Simulation summary

Formula; Space group; Case; Functional; Remark; Result
cubic ordered PuSe0.25S0.75; Pm-3m; +1.6% isotropic strain within the (001) plane; SevenNet-l3i5 (machine-learned potential); -; "strain energy 5.925 meV per atom; ⟨σ_∥⟩ (tension positive) 2.533 GPa"
orthorhombic HfTe3Se; Ama2; -; HSE06; -; cell volume per atom 30 A^3/atom
tetragonal CaNi2As2; P4/nmm; -1.5% isotropic strain within the (001) plane; r2SCAN; -; "lattice parameter a 4.060 Å; c lattice constant 9.681 Å; crystallographic density D_x 6.396 g/cm3; mean distance to the closest neighbouring atom 2.510 Å; shortest Ni–neighbor distance in the first coordination shell 2.352 Å; d_max from Ni to its first coordination shell 2.398 Å"
trigonal CsKTeSe; P3m1; -; MS1; -; formation energy per atom -1.0 eV per atom
monoclinic AgHg2InS4; Cm; -; TASK; -; "hole effective mass (harmonic mean over directions) 0.376 m0; median optical transition energy 5.342 eV"
Sr2Pt3Sb4; P-4m2; -; PBEsol; without LO-TO splitting; top zone-centre optical mode 201 1/cm
TaHfW2; Fm-3m; -; vdW-DF2; -; wavenumber of the lowest-lying optical phonon at the Brillouin zone centre (negative if imaginary) 129.9 1/cm
tetragonal Zr6In2N; P4/mmm; uniaxial strain ε = +0.5% along [110]; r2SCAN; -; mean transverse normal strain -0.185 %